Within evGW@r2SCAN, Sr<sub>2</sub>ZnS<sub>2</sub>F<sub>2</sub> (P-4m2) is found to have a calculated min. direct gap of 5.000 eV. KLaSn2O6 (C2/m) (on the lattice of KLaTi2O6) was studied in DFT-r2SCAN, where its calculated min. direct gap equals 3.714 eV. Na<sub>2</sub>HOCl (P4mm) was studied in rVV10, where its calculated min. direct gap equals 3.593 eV. Na2Al2STeSe2 (C2, #5) (fixed Ag2Al2STeSe2 cell) was studied in vdW-DF-cx, where its calculated min. direct gap equals 3.016 eV. TiMoSSe<sub>3</sub> (P3m1) was studied in HISS (remark: doubtful), where its calculated min. direct gap equals 1.308 eV. Within DFT-PBEsol, Be2ZnHgS4 (P-42m) is found to have a calculated min. direct gap of 1.877 eV. Within B3PW91, Be2CdS2Se (Cmc21) is found to have a calculated min. direct gap of 4.029 eV. Na<sub>3</sub>ClBr<sub>2</sub> (P-3m1) was studied in WC, where its calculated min. direct gap equals 4.066 eV.